Simulation summary

Task: estimate the PBEsol result for NaLiAl2Se4 (space group I-4).
Answer: bulk modulus 34 GPa

Q: What does MACE-MPA-0 (machine-learned potential) give for Ta2LuLaO8 (space group #5)?
A: The wavenumber of the lowest-lying optical phonon at the Brillouin zone centre (negative if imaginary) is 86.71 cm⁻¹.